## single W adatom on Ta(110) with 0.25 ML Pb substituted into the top layer
r2SCAN+rVV10 results
remark: the added element's arrangement is assumed
nearest-neighbour distance to Ta at the saddle point for the most facile hop: 2.34 Å
height above the topmost atom of the clean surface at the saddle point of the lowest-barrier hop: 0.95 Å
q_Bader at the saddle point of the easiest hop: -0.32 e
magnitude of the adatom's Hirshfeld magnetic moment (spin only) at the easiest hop's transition state: 0.00 μ_B